First-principles data

PBEsol gives Si-doped polar orthorhombic HfO$_2$ (Pca2₁) with Si on 6.25% of cation sites ((001)-oriented film, ε = -1% (biaxial), one Hf$_{30}$Si$_2$O$_{64}$ special quasirandom structure, monodomain, x1 along the long cell axis, x3 along P referenced to fluorite) (remark: not checked against measurements) an elastic constant C11 of 346 GPa, an elastic constant C22 of 388 GPa, an elastic constant C33 of 399 GPa, an elastic constant C23 of 143 GPa, an elastic constant C13 of 106 GPa and an elastic constant C12 of 148 GPa.
r²SCAN+rVV10 predicts that a shorted capacitor of polar (Pca21) ZrO2 (111) between Mo(111) electrodes (6 cation planes thick, bcc Mo strained to fit the film, abrupt single-domain model, polarization counted from cubic fluorite, at the interface that the polarization points toward) (remark: not checked against measurements; the electrode is strained by up to 6.8%) has a distance from the film's outermost cations to the electrode's first plane of 2.65 Å, a buckling of the electrode's first plane of 0.11 Å, a Bader charge of the nearer half of the electrode of -0.06 e/nm², a mean Bader charge of the film's outermost O of -1.32 e and a greatest height of the film's O beyond its outermost cations of 0.82 Å.
r²SCAN+rVV10 gives a free-standing Hf$_{0.5}$Zr$_{0.5}$O$_2$ slab (parent phase: monoclinic P21/c, orientation: (-101), cation layers: 8) (alternating Hf/Zr layers, coverage of 1 H$_2$O per 35 Å² surface cell on each side) (remark: not checked against measurements; sensitive to the arrangement of H; the k-mesh can miss a band edge) an ionisation energy (mean of both faces) of 6.98 eV, an electron affinity (mean of both faces) of 2.58 eV and a theoretical band gap (counting any surface states) of 4.40 eV.
r²SCAN on r²SCAN+rVV10 geometries predicts that a Mo atom (in Cl2MoO; bonded to O and 2 Cl, and to 2 O of the surface) of the adsorbed product of the step O-H* + O-MoOCl3* → (O)2MoOCl2* + HCl (earlier: MoOCl4 binds at O-H and loses Cl as HCl) on amorphous SiO2 with 4.1 OH per nm² (coverage 0.69 per nm²) (remark: one small patch, and a learned potential made the glass; the surface is metastable, as it has a lower form; the product may have lower forms) has a Bader charge of Mo (ground state) of 2.62 e.
harmonic transition-state theory on optB88-vdW//rev-vdW-DF2 predicts that the reaction MoCp2Cl2* + Si(CH3)3* → MoCp2Cl* + SiCl(CH3)3* on Mo(110) (remark: the same calculation in rev-vdW-DF2 missed its lab check on barriers; the barrier may be far too high, as the path may not begin at the reactant's lowest pose) has a log10 of the forward rate constant in s⁻¹ (200 °C, per site at unit coverages) of -16.5, a log10 of the forward rate constant in s⁻¹ (300 °C, per site at unit coverages) of -11.2, a log10 of the forward rate constant in s⁻¹ (400 °C, per site at unit coverages) of -7.6 and a log10 of the backward rate constant in s⁻¹ (300 °C, per site at unit coverages) of -26.6.
PBEsol on HSE06 geometries gives a substitutional Al impurity at the Hf site ($\mathrm{Al_{Hf}}$) in baddeleyite-type HfO$_2$ (charge +1, spin 1, about C1 symmetry, nucleus: O with 3 Hf at 2.03 to 2.18 Å, 2.71 Å from the atom with the most spin) (remark: a lower, rearranged state exists) an isotropic ¹⁷O hyperfine coupling a of -3.99 MHz, an axial ¹⁷O hyperfine coupling b (A∥ = a + 2b) of -6.66 MHz and a net spin on the atom (in its Voronoi cell) of 0.087 electrons.
r²SCAN+rVV10 gives one K atom on a perfect, vacancy-free 1T-HfSe$_2$ ML sheet (freestanding) (remark: not checked against measurements; may not be converged) a barrier to pass through the sheet from where it lands of 6.34 eV.
r2SCAN predicts that Sn-substituted InGaZnO$_4$ (R3m, 25% of the Zn sublattice, 3.1×10²¹ cm⁻³) (periodically doped crystal, Ga and Zn segregated by layer, neutral dopants, cell held at the pristine r2SCAN size and shape, no spin-orbit interaction) (remark: not checked against measurements) has a shift on doping of the lowest level into which the valence band edge splits of -0.674 eV, a spectral weight of the lowest level into which the valence band edge splits of 16 %, a shift on doping of the second-lowest level into which the valence band edge splits of -0.390 eV and a spectral weight of the second-lowest level into which the valence band edge splits of 67 %.
r²SCAN+rVV10 predicts that the reaction Si-Si + HF → Si-F + H-Si of one molecule with one Si-Si bond in amorphous SiO_x network with stoichiometry x = 1.5 (represented by Si$_{44}$O$_{66}$) (for one 2.32 Å bond taken as typical, between an attacked Si with 3 O and 1 Si nearest neighbours and a leaving Si with 2 O and 2 Si at 97°, 109° and 130° to the bond) (remark: this method missed its lab check on reaction energies; the glass is a bond-switching model) has a reaction energy (from the free gas and the empty glass, negative if favourable) of -0.64 eV.
HSE06 on r²SCAN geometries predicts that an O atom (bonded to 2 Ga and 1 Zn; 2.99 Å from the defect) at an O vacancy holding two H (charge 0; as two H on metals; the missing O was bonded to 2 In and 1 Ga; nearest metals Ga at 1.8 Å, In at 2.3 Å, Zn at 2.8 Å, In at 2.9 Å and Zn at 3.5 Å) in amorphous InGaZnO4 (cooled at 270 K/ps) (remark: such values missed their lab check; a learned potential made the glass; includes a lasting rearrangement of the glass) has a quadrupole coupling C_Q of ¹⁷O of 5.62 MHz.
rev-vdW-DF2 on r²SCAN+rVV10 geometries gives a lone Ag atom on a free-standing graphene membrane with a divacancy, 4 of its perimeter carbon atoms being replaced by O (remark: the same calculation in r2SCAN+rVV10 missed its lab check) a binding energy (at its deepest site, against the free atom, positive if bound) of 0.15 eV, an energy relative to the free atom (at the transition state for passing through) of 1.88 eV, an energy relative to an adatom on the pristine sheet (at its deepest site) of 0.02 eV and an energy relative to an adatom on the pristine sheet (at the transition state for passing through) of 2.04 eV.
transition-state theory on RPBE with r²SCAN+rVV10's prefactor predicts that a lone Ru ad-atom on W(100) (remark: the same calculation in r2SCAN+rVV10 missed its lab check on barriers) has a rate per path of hopping in the easiest direction (25 °C) of 3.6e-10 s⁻¹, a rate per path of hopping in the easiest direction (100 °C) of 8.9e-06 s⁻¹, a rate per path of hopping in the easiest direction (250 °C) of 0.89 s⁻¹ and a rate per path of hopping in the easiest direction (400 °C) of 530 s⁻¹.
PBEsol predicts that the band of the antisymmetric C-H stretch of CH3 bonded to N (the lower in wavenumber of 2 such; 3 modes per cell) at the reacting site after the step N-H* + Hf(NMe2)4 → N-Hf(NMe2)3* + HNMe2 on (0001)-oriented β-Si$_3$N$_4$ with 6.0 NH$_2$ and 6.0 NH surface species per nm² (slab model with a cell area of 1.5 nm²) (remark: not checked against measurements; the product may have lower forms; rough, from few k-points) has an infrared intensity (per cell, summed over both in-plane directions) of 160 km/mol.
B2GP-PLYP-D3(BJ)//ωB97X-D3(BJ) predicts that the gas-phase dissociation As(NMe2)3 → As(NMe2)2 + NMe2 (remark: not checked against measurements) has a bond dissociation energy at 0 K of 2.45 eV.
CCSD(T)//ωB97X-D3(BJ) gives gaseous FeH(CO)2 (name: dicarbonylhydridoiron) (remark: not checked against measurements; a ground state's spin is unsure; a structure keeps a stray imaginary mode) an adiabatic ionization energy of 7.27 eV.
PBEsol ΔSCF on r²SCAN+rVV10 geometries gives an F atom (in F3W; bonded to W, and to Ru of the surface; one of 2 alike) of the adsorbed product of the step WF4* → WF3* + F* (earlier: WF6 dissociates at its bond to F, then the fragment gives F to the face) on clean Ru(0001) (adsorbate coverage of 0.99 per nm²) (remark: its lab check passed, but had no case like this; the product may have lower forms) a core-level F 1s binding energy (from the Fermi level, calibrated to one measured line) of 684.21 eV.
r2SCAN gives molybdenum at the coincidence interface joining Ru(0001) to β-Si$_3$N$_4$(0001) (substituting for Ru 3.0 Å from the interface plane, one solute atom per 1.58 nm², matched at 25:3 surface cells, rotated by 30°, Si$_3$N$_4$ strained by 2.6% and 2.6%) (remark: not checked against measurements; an idealized interface, with no sites tried inside the Si3N4) a segregation energy from a substitutional site in bulk Ru (negative if bound) of -0.36 eV.
ωB97X-D3(BJ) gives the gas-phase protonolysis TS for RuOF$_4$ + N$_2$H$_4$ → RuO(NH$_2$NH)F$_3$ + HF (singlet-state reaction) a magnitude of the imaginary frequency of 773 cm-1 and a total Hirshfeld charge on the first reactant's atoms of -0.29 e.
r²SCAN + SOC + Boltzmann transport predicts that BaAg$_5$ [P6/mmm] (remark: the same calculation in r2SCAN missed its lab check) has a phonon-limited resistivity at 673 K (along a) of 74.5 μΩ cm, a phonon-limited resistivity at 673 K (along c) of 24.7 μΩ cm and a phonon-limited resistivity at 673 K (averaged over directions) of 44.6 μΩ cm.
DD-RSH-CAM gives an interstitial F atom ($\mathrm{F_{i}}$) in zinc-blende AlP [F-43m] a distance from the F atom to its nearest neighbour, P (charge +1) of 1.73 Å and a distance from the F atom to its nearest neighbour, Al (charge -1) of 2.07 Å.
PBEsol predicts that anatase-phase TiO$_2$ in which hafnium replaces 4 of the titanium atoms in 8 formula units (one SQS realization, zero-stress geometry, s.g. P21, axes in the parent anatase setting with a ≤ b) (remark: the same calculation in r2SCAN+rVV10 missed its lab check; the cell is polar, so this may be a frozen ferroelectric's response) has a soft-mode frequency along a of 40 cm-1, a soft-mode frequency along b of 40 cm-1, a soft-mode frequency along c of 94 cm-1, a soft-mode share of the ionic permittivity along a of 0.11, a soft-mode share of the ionic permittivity along b of 0.11 and a soft-mode share of the ionic permittivity along c of 0.17.
rev-vdW-DF2 gives *RuCl(CO) → *Ru(CO) + *Cl on RuAl(100) (Al-terminated) (remark: this method missed its lab check) an activation barrier from the adsorbed reactant of 0.35 eV.
rev-vdW-DF2 predicts that gaseous Ti(C7H10FSi)Cl3 (C7H10FSi has SMILES C[Si](C)(F)[c-]1cccc1) (from the crystal with space group P-1, 4 formula units per primitive cell) has a dipole moment of 2.38 D, a mean Ti-Cl bond length of 2.228 Å and a mean Ti-C bond length of 2.368 Å.
scalar-relativistic ωB97M-V gives the fluorine–niobium neutral-atom pair in isolation (energy: CM frame, scattering: classical, potential: repulsive part, state: lowest found) (remark: not checked against measurements) a momentum-transfer cross section (at 100 eV) of 2.68 Å², a momentum-transfer cross section (at 300 eV) of 1.65 Å², a momentum-transfer cross section (at 1000 eV) of 0.846 Å² and a momentum-transfer cross section (at 3000 eV) of 0.384 Å².